Simulation summary

DD-r2SCANH with spin-orbit coupling predicts that Zn$_2$PCl (Pmc2$_1$) has an E$_g$^dir − E$_g$ (DD-r2SCANH) of 0.17 eV. DD-r2SCANH gives brannerite-type MgV$_2$O$_6$ (C2/m) an E$_g$^dir − E$_g$ (DD-r2SCANH) of 0.01 eV. DD-r2SCANH with spin-orbit coupling gives ordered Sr$_{0.5}$Ca$_{0.5}$O (R$\bar{3}$m) an E$_g$^dir − E$_g$ (DD-r2SCANH) of 0.25 eV. DD-r2SCANH with spin-orbit coupling predicts that K$_2$In$_2$Al$_3$F$_{13}$ (C2/m) has an E$_g$^dir − E$_g$ (DD-r2SCANH) of 0.09 eV.